| Formula | Space group | Case | experiment | Method | Remark | Result |
|---|---|---|---|---|---|---|
| TaNb2CN2 | Imm2 | (010) surface, 6.6 Å film | - | PBEsol | - | work function 3.27 eV |
| NbSiC2 | P3m1 | - | - | PBE | - | volume 12.4 Å³ per atom |
| (100)-oriented NaFeAs surface | No. 129 | 9.7 Å film | - | LDA | doubtful: it includes the strain energy of another functional's geometry | surface energy 1.27 J/m² |
| (11-20)-oriented NiFe surface | No. 166 | 6.2 Å film | - | PBE | - | work function 3.80 eV |
| CrSBr | Pmmn | sheet, 1 layer | - | rVV10 | - | electron affinity 5.42 eV |
| GeTe | No. 72 | - | GeTe (R3m): formation enthalpy -0.174 eV/atom | rev-vdW-DF2 | - | energy of formation 0.06 eV per atom |
| L12 Pd₃Fe | - | Fe_{Pd}⁰, 32-atom cell | - | LDA | - | density of states within about 0.4 eV of the Fermi level 1.057 states/eV per atom; spin polarisation near the Fermi level -47.72 %; net spin moment of the cell 35.22 μB; largest spin moment on one atom 3.113 μB |
| SiGeO₄ | No. 65 | Ga_{Ge}, 1 in 4 | - | PBE | - | substitution energy 1.04 eV |
| PdZn | R-3m | neutral Zn vacancy, 32-atom cell, Pd-rich | - | LDA | doubtful | defect formation energy 0.70 eV |
| Mg₃Tm | No. 221 | - | - | r2SCAN | - | energy of formation 0.05 eV per atom |
| (100)-oriented CoPdGe₂ surface | No. 31 | 10.2 Å film | - | PBE | - | calculated band gap 0.00 eV |
| AgInS₂ | No. 12 | - | AgInS2 (chalcopyrite, I-42d): bulk modulus 54.1 GPa | PBEsol | - | bulk modulus 83 GPa |